Task: estimate the DFT-r2SCAN result for Zn2PbAs2 (space group P-3m1).
Answer: mean Bader basin volume (Zn) 15.4 Å³, mean Bader basin volume (Pb) 25.4 Å³ and mean Bader basin volume (As) 27.2 Å³

Q: What does DFT-r2SCAN give for HoRhGe (space group Pnma, #62)?
A: The mean Bader basin volume (Ho) is 15.7 Å³, the mean Bader basin volume (Rh) is 20.8 Å³ and the mean Bader basin volume (Ge) is 18.6 Å³.

Q: What does DFT-r2SCAN give for V<sub>3</sub>Sb<sub>2</sub>S<sub>6</sub> (space group P6<sub>3</sub>/mcm, #193)?
A: The mean Bader basin volume (Sb) is 32.4 Å³, the mean Bader basin volume (V) is 9.1 Å³ and the mean Bader basin volume (S) is 21.7 Å³.

Q: What does DFT-r2SCAN give for Yb<sub>2</sub>Au<sub>2</sub>Pb (space group P4/mbm, #127)?
A: The mean Bader basin volume (Yb) is 16.5 Å³, the mean Bader basin volume (Au) is 27.8 Å³ and the mean Bader basin volume (Pb) is 32.0 Å³.

Q: What does r2SCAN+U give for Ag3Cr(PO4)2 (space group C2/m)?
A: The mean Bader basin volume (Ag) is 17.7 Å³, the mean Bader basin volume (Cr) is 7.7 Å³, the mean Bader basin volume (P) is 2.7 Å³ and the mean Bader basin volume (O) is 12.5 Å³.

Q: What does DFT-r2SCAN give for Rb5Nb3OF18 (space group I4cm)?
A: The mean Bader basin volume (Rb) is 25.7 Å³, the mean Bader basin volume (Nb) is 8.6 Å³, the mean Bader basin volume (O) is 16.3 Å³ and the mean Bader basin volume (F) is 15.9 Å³.

Task: estimate the DFT-r2SCAN result for TiPd<sub>5</sub>Au<sub>4</sub> (space group C2/m, #12).
Answer: mean Bader basin volume (Ti) 9.6 Å³, mean Bader basin volume (Pd) 15.6 Å³ and mean Bader basin volume (Au) 17.7 Å³

Q: What does DFT-r2SCAN give for YScZnAl (space group F-43m, #216)?
A: The mean Bader basin volume (Y) is 16.9 Å³, the mean Bader basin volume (Sc) is 13.3 Å³, the mean Bader basin volume (Zn) is 24.5 Å³ and the mean Bader basin volume (Al) is 29.4 Å³.

Q: What does DFT-r2SCAN give for PdIn (space group C2/m, #12)?
A: The mean Bader basin volume (Pd) is 18.8 Å³ and the mean Bader basin volume (In) is 18.6 Å³.

Q: What does DFT-r2SCAN give for CsYMo<sub>2</sub>O<sub>8</sub> (space group P2/c, #13)?
A: The mean Bader basin volume (Cs) is 36.7 Å³, the mean Bader basin volume (Y) is 12.0 Å³, the mean Bader basin volume (Mo) is 10.0 Å³ and the mean Bader basin volume (O) is 15.7 Å³.

Q: What does DFT-r2SCAN give for RbZn4As2P (space group P4/mmm)?
A: The mean Bader basin volume (Rb) is 28.2 Å³, the mean Bader basin volume (Zn) is 14.4 Å³, the mean Bader basin volume (As) is 32.3 Å³ and the mean Bader basin volume (P) is 23.1 Å³.

Task: estimate the DFT-r2SCAN result for Sr<sub>6</sub>N<sub>3</sub>H<sub>2</sub>I (space group P-3m1, #164).
Answer: mean Bader basin volume (Sr) 20.1 Å³, mean Bader basin volume (N) 22.7 Å³, mean Bader basin volume (H) 17.7 Å³ and mean Bader basin volume (I) 42.1 Å³

Task: estimate the DFT-r2SCAN result for La<sub>6</sub>RhIr<sub>2</sub> (space group C2/c, #15).
Answer: mean Bader basin volume (La) 32.6 Å³, mean Bader basin volume (Rh) 33.6 Å³ and mean Bader basin volume (Ir) 34.6 Å³

Q: What does DFT-r2SCAN give for LaGa2Al (space group C2/m)?
A: The mean Bader basin volume (La) is 23.7 Å³, the mean Bader basin volume (Ga) is 24.7 Å³ and the mean Bader basin volume (Al) is 13.9 Å³.

Q: What does DFT-r2SCAN give for TiZnSn (space group Cmmm, #65)?
A: The mean Bader basin volume (Ti) is 12.3 Å³, the mean Bader basin volume (Zn) is 16.2 Å³ and the mean Bader basin volume (Sn) is 24.2 Å³.

Task: estimate the r2SCAN+U result for Ca<sub>5</sub>Co<sub>2</sub>Nb<sub>4</sub>O<sub>18</sub> (space group Pc, #7).
Answer: mean Bader basin volume (Ca) 11.3 Å³, mean Bader basin volume (Co) 7.2 Å³, mean Bader basin volume (Nb) 8.8 Å³ and mean Bader basin volume (O) 12.8 Å³